Computed values

K3GaTe3 [P21/c], (011) surface, ending in Te over K and Ga, from the bulk band edges; HSE06; VBM depth below vacuum: 5.13 eV